DFT results

According to r2SCAN+rVV10, wurtzite Ga₀.₇₅Sc₀.₂₅N containing 16.7 at.% gadolinium relative to total cations (unstressed single-domain crystal, disorder represented by a single Ga₂₈Sc₁₂Gd₈N₄₈ quasirandom cell) (remark: not checked against measurements) has a stiffness coefficient C11 of 239 GPa, a stiffness coefficient C12 of 135 GPa, a stiffness coefficient C13 of 120 GPa, a stiffness coefficient C33 of 196 GPa and a stiffness coefficient C44 of 68 GPa.
According to r2SCAN+rVV10, wurtzite AlN with Gd on 8.33% of the cation sites ((0001) film at +3% biaxial strain, one quasi-random Al44Gd4N48 cell, single domain) (remark: not checked against measurements) has a stiffness coefficient C11 of 310 GPa, a stiffness coefficient C12 of 103 GPa, a stiffness coefficient C13 of 108 GPa, a stiffness coefficient C33 of 265 GPa and a stiffness coefficient C44 of 119 GPa.
According to DFT-r2SCAN, polar o-ZrO₂ with 6.25% of the cations replaced by La and 1.56% of the O sites left vacant as compensation (biaxially strained (+1%) (001) film, one Zr₃₀La₂O₆₃ special quasi-random supercell, monodomain state, direction 1 the long axis and direction 3 the polar axis, with P measured from fluorite) (remark: not checked against measurements) has a stiffness coefficient C11 of 259 GPa, a stiffness coefficient C22 of 339 GPa, a stiffness coefficient C33 of 340 GPa, a stiffness coefficient C23 of 110 GPa, a stiffness coefficient C13 of 78 GPa and a stiffness coefficient C12 of 90 GPa.
According to DFT-r2SCAN, wurtzite GaN containing 33.3 at.% lutetium relative to total cations ((0001)-oriented film at +3% biaxial strain, single Ga₃₂Lu₁₆N₄₈ special quasirandom structure, monodomain) (remark: not checked against measurements) has a stiffness coefficient C11 of 232 GPa, a stiffness coefficient C12 of 107 GPa, a stiffness coefficient C13 of 106 GPa, a stiffness coefficient C33 of 188 GPa and a stiffness coefficient C44 of 85 GPa.